DFT results

crystal	space group	case	functional	result	expt.
KYZr$_{2}$O$_{6}$	Amm2, No. 38	-	DFT-r2SCAN	D$_{calc}$ 4.776 g cm⁻³; mean NN distance 2.145 Å; lattice parameter a 8.282 Å; cell length b 5.762 Å; unit-cell parameter c 5.923 Å; mean distance d$_{avg}$ of the 6 nearest atoms from the Zr site 2.090 Å	-
ordered Cd$_{1.5}$Mg$_{0.5}$SnO$_{4}$	Pm, No. 6	-	DFT-PBEsol	D$_{calc}$ 7.032 g cm⁻³; mean NN distance 2.118 Å; lattice parameter a 5.489 Å; cell length b 3.172 Å; unit-cell parameter c 9.860 Å; ∠(a, c) of the conventional cell 90.08 degrees	-
MgIn$_{2}$GeO$_{6}$	P$\bar{6}$m2, No. 187	-	DFT (LDA)	D$_{calc}$ 6.095 g cm⁻³; mean NN distance 1.941 Å; lattice parameter a 3.404 Å; unit-cell parameter c 11.47 Å; mean distance d$_{avg}$ of the 5 nearest atoms from the Mg site 1.994 Å	-
InB3N4	Imm2	-	r²SCAN+D3(BJ)	D$_{calc}$ 3.698 g cm⁻³; mean NN distance 1.519 Å; lattice parameter a 2.677 Å; cell length b 13.36 Å; unit-cell parameter c 5.104 Å; mean distance d$_{avg}$ of the 3 nearest atoms from the In site 1.878 Å	-
GeZrO$_{3}$	Pm$\bar{3}$m, No. 221	-	DFT-PBEsol	D$_{calc}$ 5.152 g cm⁻³; mean NN distance 2.213 Å; lattice parameter a 4.087 Å; mean distance d$_{avg}$ of the 12 nearest atoms from the Ge site 2.890 Å	-
half-Heusler ScPdSb	F$\bar{4}$3m, No. 216	(110) biaxial strain, ε = +0.75%	DFT-PBEsol	D$_{calc}$ 7.219 g cm⁻³; mean NN distance 2.724 Å; minimum distance from Sc to its nearest neighbors 2.723 Å; longest Sc bond length in the first coordination shell 2.742 Å; perpendicular strain ε$_{⊥}$ along the (110) normal -0.609 %	-
CGeSi$_{14}$	P$\bar{4}$2m, No. 111	-	DFT-PBE	D$_{calc}$ 2.599 g cm⁻³; mean NN distance 2.239 Å; lattice parameter a 5.350 Å; unit-cell parameter c 10.66 Å; mean distance d$_{avg}$ of the 4 nearest atoms from the C site 2.008 Å	-
iron diindium tetrasulfide	Fd$\bar{3}$m, No. 227	uniaxially strained by +1.2% along [001]	DFT-PBEsol	D$_{calc}$ 4.731 g cm⁻³; mean NN distance 2.380 Å; minimum distance from Fe to its nearest neighbors 2.285 Å; longest Fe bond length in the first coordination shell 2.285 Å; average Poisson strain -0.422 %	unstrained FeIn2S4 (spinel, Fd-3m): density = 4.49 g/cm³ (298 K)
ordered In$_{0.2}$Sc$_{0.6}$Al$_{0.2}$N	R3m, No. 160	-	DFT-PBE	D$_{calc}$ 5.127 g cm⁻³; mean NN distance 2.220 Å; lattice parameter a 3.178 Å; unit-cell parameter c 38.51 Å; mean distance d$_{avg}$ of the 6 nearest atoms from the In site 2.311 Å	-
InSbI$_{6}$	R3, No. 146	-	PBE+D3(BJ)	D$_{calc}$ 5.252 g cm⁻³; mean NN distance 2.955 Å; lattice parameter a 7.311 Å; unit-cell parameter c 20.45 Å; mean distance d$_{avg}$ of the 6 nearest atoms from the In site 2.947 Å	-
Cs$_{2}$GeCl$_{3}$I$_{3}$	R3m, No. 160	-	DFT-PBEsol	D$_{calc}$ 4.147 g cm⁻³; mean NN distance 2.784 Å; lattice parameter a 7.837 Å; unit-cell parameter c 18.65 Å; mean distance d$_{avg}$ of the 3 nearest atoms from the Ge site 2.312 Å	-
BeGeS$_{3}$	R3m, No. 160	-	PBE+D3(BJ)	D$_{calc}$ 3.179 g cm⁻³; mean NN distance 2.240 Å; lattice parameter a 3.422 Å; unit-cell parameter c 27.48 Å; mean distance d$_{avg}$ of the 3 nearest atoms from the Be site 1.976 Å	-
TaVSiGe	Pmm2, No. 25	-	DFT-PBEsol	D$_{calc}$ 9.257 g cm⁻³; mean NN distance 2.568 Å; lattice parameter a 2.858 Å; cell length b 7.950 Å; unit-cell parameter c 5.252 Å; mean distance d$_{avg}$ of the 12 nearest atoms from the Ta site 2.824 Å	-
YAl3N4	Cmmm	-	DFT-PBE	D$_{calc}$ 4.626 g cm⁻³; mean NN distance 2.093 Å; lattice parameter a 6.141 Å; cell length b 8.572 Å; unit-cell parameter c 3.081 Å; mean distance d$_{avg}$ of the 6 nearest atoms from the Al site 2.129 Å	-
HfSiO	P4/nmm, No. 129	-	PBE+D3(BJ)	D$_{calc}$ 9.645 g cm⁻³; mean NN distance 2.218 Å; lattice parameter a 3.267 Å; unit-cell parameter c 7.179 Å; mean distance d$_{avg}$ of the 4 nearest atoms from the O site 2.333 Å	-
Li$_{2}$InPb	Fm$\bar{3}$m, No. 225	(001) biaxial strain, ε = +3%	DFT-r2SCAN	D$_{calc}$ 6.616 g cm⁻³; mean NN distance 3.016 Å	-